With ωB97M-V/SMD//B3LYP-D4 with no outer waters, we obtain for [Mg(C4H3O6)(H2O)4]- in aqueous media (octahedral, singlet, ligand bound by 1 alcohol O and 1 alcohol OH, protonated at coordinated alcohol O; ligand, in any protonation state: L-tartrate) a Wiberg bond order from Mg to the ligand's alcohol O of 0.13, a WBI(Mg–OH), ligand alcohol of 0.08 and a Wiberg bond index (WBI) of the Mg–water bond of 0.09.